Simulation summary

MgCdGe2P4 (I-4), Ag substituting for Cd, 1 in 5; r²SCAN; substitution energy 1.3 eV
PbSn3S4 (#6), neutral point defect V_S (site 2 of 4), 32-atom cell, from the pure elements; PET-OMAD-S (machine-learned potential) (remark: doubtful: it includes the strain energy of another functional's geometry); formation energy 2.0 eV
HfTa3Nb2N6 (P3m1), neutral N interstitial, 48-atom cell, from the pure elements; BEEF-vdW (remark: doubtful: it includes the strain energy of another functional's geometry); formation energy 4.5 eV
Fe2Pt2Ni5 (C2/m), (100) surface, 12.0 Å film; r²SCAN; work function 4.8 eV
Ta4Ru2NiPdSn4 (#82); HSE12s; elastic Debye temperature 332.4 K
SnGe2As4 (P-42m), Ga substituting for Ge, 1 in 8; WC (remark: doubtful: it includes the strain energy of another functional's geometry); substitution energy 0.0 eV
Mg3Y3Zn2Al (#157), neutral point defect Al_Mg, 27-atom cell; r²SCAN; density of states within about 0.4 eV of the Fermi level 0.551 states/eV per atom
Sr3SSe2 (11-20) surface (#164), 8.7 Å film; HISS; theoretical smallest direct gap 3.173 eV
TiCuSb (#139); PBEsol+DMFT; largest lasting moment of a d shell in the paramagnet 0.200 μB; largest instantaneous moment of a d shell 1.709 μB; mass enhancement of the quasiparticles 1.215
MgCdS2 (P-4m2), (100) surface, 10.2 Å film; HSE06; ionization energy 6.7 eV
GdPt2Ge2 (#129); PET-OMat-S (machine-learned potential); bulk modulus 124 GPa
BiNiF6 (R-3); PBEsol (remark: doubtful); spin polarisation near the Fermi level 45.15 %
Ti3VO8 (#10); PBEsol; density of states within about 0.4 eV of the Fermi level 0.262 states/eV per atom; spin polarisation near the Fermi level 84.38 %; largest spin moment on one atom 0.789 μB
Zr2VMnGe2 (001) surface (#115), 21.2 Å film; PBEsol+DMFT; largest lasting moment of a d shell in the paramagnet 1.552 μB; largest instantaneous moment of a d shell 2.468 μB; mass enhancement of the quasiparticles 1.925
Hf4Zr8Ag3Au (I4/mmm); SevenNet-l3i5 (machine-learned potential); bulk modulus 101 GPa
Sr2MgZn4Si3 (#115), neutral point defect V_Sr, 30-atom cell, from the pure elements; r²SCAN; formation energy 3.2 eV